Calculated properties

When KRb₃S₂ (space group P4̄m2, tetragonal) (calculated at 300 K) is calculated with r²SCAN+rVV10, the cubic forces at classical thermal displacements percent of harmonic is 28, the four phonon percent of heat carrying phonons scattering is 12 and the tunnelling percent of conductivity is 5.
When MgAsS3 (space group C2/m) is calculated with r²SCAN+rVV10, the rms displacement along one axis at 0 K (Mg) is 0.062 Å, the rms displacement along one axis at 0 K (As) is 0.040 Å and the rms displacement along one axis at 0 K (S) is 0.054 Å.
We ran r²SCAN on Ga₂Ni₆Er₃ (space group Im3̄m, cubic) and found that its superconducting temperature at other mu star without 4f moments (0.10) is 1.1 K and its superconducting temperature at other mu star without 4f moments (0.16) is 0.22 K.
We ran r²SCAN+rVV10 on InGeS3 (space group C2/m) and found that its vibrational free energy (50 K) is 38 meV/atom, its vibrational free energy (100 K) is 34 meV/atom, its vibrational free energy (200 K) is 16 meV/atom, its vibrational free energy (298 K) is -11 meV/atom, its vibrational free energy (600 K) is -137 meV/atom and its vibrational free energy (1000 K) is -362 meV/atom.